{"formula": "WMoSe2Te2", "sg": "No. 187", "xc": "HSE06", "theoretical band gap [eV]": 0.9}